Calculations on nickel gallium silicide (Ni9GaSi2) (No. 123) with DFT-r2SCAN yield a ρλ figure of merit along the worst transport axis of 24.6 ×10⁻¹⁶ Ω m² and a transport spin polarization of 4 %.

With DFT-r2SCAN, we obtain for CaPtAs (I41md) a ρλ figure of merit along the worst transport axis of 30.0 ×10⁻¹⁶ Ω m².

With DFT-r2SCAN, we obtain for cerium ruthenium silicide (CeRuSi3) (No. 107) a ρλ figure of merit along the worst transport axis of 25.8 ×10⁻¹⁶ Ω m².

Calculations on the Ba-Ca-Au-Sn compound BaCaAu2Sn2 (No. 164) with DFT-r2SCAN yield a ρλ figure of merit along the worst transport axis of 33.1 ×10⁻¹⁶ Ω m².

Calculations on the Y-Al compound Y3Al4 (No. 63) with DFT-r2SCAN yield a ρλ figure of merit along the worst transport axis of 34.7 ×10⁻¹⁶ Ω m².

With DFT-r2SCAN, we obtain for the Y-Ni-Cu compound YNi4Cu (No. 187) a ρλ figure of merit along the worst transport axis of 14.0 ×10⁻¹⁶ Ω m² and a transport spin polarization of 26 %.

Calculations on scandium cobalt germanide (Sc2Co2Ge) (No. 15) with DFT-r2SCAN yield a ρλ figure of merit along the worst transport axis of 58.3 ×10⁻¹⁶ Ω m².

With DFT-r2SCAN, we obtain for the Ba-Pt-In compound BaPtIn3 (No. 129) a ρλ figure of merit along the worst transport axis of 40.3 ×10⁻¹⁶ Ω m².

Calculations on the Ba-Sr-In compound BaSr2In2 (No. 127) with DFT-r2SCAN yield a ρλ figure of merit along the worst transport axis of 43.9 ×10⁻¹⁶ Ω m² and a transport spin polarization of -16 %.

With DFT-r2SCAN, we obtain for the Y-Pt-Sn compound Y3Pt2Sn3 (No. 189) a ρλ figure of merit along the worst transport axis of 24.5 ×10⁻¹⁶ Ω m².

Calculations on the Ag-In-Bi compound Ag2InBi2 (No. 11) with r2SCAN+rVV10 yield a ρλ figure of merit along the worst transport axis of 19.9 ×10⁻¹⁶ Ω m².

With DFT-r2SCAN, we obtain for the La-Sc-Zr-Ir compound LaScZrIr2 (No. 119) a ρλ figure of merit along the worst transport axis of 27.5 ×10⁻¹⁶ Ω m².

With DFT-r2SCAN, we obtain for the Ti-Au-Zn compound Ti4AuZn3 (No. 51) a ρλ figure of merit along the worst transport axis of 29.9 ×10⁻¹⁶ Ω m² and a transport spin polarization of -13 %.

With DFT-r2SCAN, we obtain for DyRu4B4 (I41/acd) a ρλ figure of merit along the worst transport axis of 24.3 ×10⁻¹⁶ Ω m².

With DFT-r2SCAN, we obtain for the Sc-Cu-Zn-Ga compound ScCu4ZnGa2 (No. 166) a ρλ figure of merit along the worst transport axis of 9.45 ×10⁻¹⁶ Ω m².

With DFT-r2SCAN, we obtain for lanthanum nickel silicide (LaNi10Si2) (No. 129) a ρλ figure of merit along the worst transport axis of 44.4 ×10⁻¹⁶ Ω m².

With DFT-r2SCAN, we obtain for the Sr-In-Al compound Sr3In9Al2 (No. 71) a ρλ figure of merit along the worst transport axis of 20.8 ×10⁻¹⁶ Ω m².

With DFT-r2SCAN, we obtain for the Nb-Mn-Rh compound NbMn2Rh3 (No. 65) a ρλ figure of merit along the worst transport axis of 27.7 ×10⁻¹⁶ Ω m² and a transport spin polarization of 9 %.

Calculations on La2Ni4GeP3 (P4mm) with DFT-r2SCAN yield a ρλ figure of merit along the worst transport axis of 15.1 ×10⁻¹⁶ Ω m².

With DFT-r2SCAN, we obtain for zirconium manganese boride (Zr2Mn5B4) (No. 69) a ρλ figure of merit along the worst transport axis of 39.7 ×10⁻¹⁶ Ω m².

Calculations on Hf6CoBi2 (P-62m) with DFT-r2SCAN yield a ρλ figure of merit along the worst transport axis of 65.3 ×10⁻¹⁶ Ω m².

Calculations on lanthanum nickel palladium germanide (La2Ni4PdGe3) (No. 115) with DFT-r2SCAN yield a ρλ figure of merit along the worst transport axis of 36.7 ×10⁻¹⁶ Ω m².

Calculations on yttrium ruthenium germanide (YRuGe2) (No. 71) with DFT-r2SCAN yield a ρλ figure of merit along the worst transport axis of 35.5 ×10⁻¹⁶ Ω m².

Calculations on the Sr-Mg-Cu compound SrMgCu (No. 12) with DFT-r2SCAN yield a ρλ figure of merit along the worst transport axis of 24.6 ×10⁻¹⁶ Ω m².